Calculated properties

crystal; space group; system; method; remark; surface energy [J/m2]
TiTa2Nb2(100) surface; C2/m, monoclinic; 20.0 Å thick film; DFT-LDA; doubtful: it includes the strain energy of another functional's geometry; 3.08
V5Cr3(110) surface; P4/mmm, tetragonal; 10.2 Å thick film; r2SCAN meta-GGA; -; 2.95
Ca4Mg(001) surface; P-421c, tetragonal; 15.4 Å thick film; SevenNet-l3i5 (machine-learned potential); -; 0.44
Ca2AgGaN; P21/m; (010) surface, 5.4 Å film; DFT (PBEsol); -; 1.05
Ta2MoCrN4(11-20) surface; P-6m2, hexagonal; 4.2 Å thick film; r2SCAN+rVV10; -; 2.89
Hf3Zr2N4; C2/m; (110) surface, 12.1 Å film; DFT (PBEsol); -; 2.84
LaYGa2Al2(11-20) surface; P-3m1, trigonal; 6.4 Å thick film; DFT (PBEsol); -; 1.36
Mg2La3In; P4/mmm; (110) surface, 5.5 Å film; r2SCAN meta-GGA; -; 0.82